Calculated properties

| formula | symmetry | method | lowest zone-centre optic mode frequency (negative when imaginary) [cm⁻¹] |
|---|---|---|---|
| GdRu4Ga8 | No. 139 | PET-OMat-S (machine-learned potential) | -43.31 |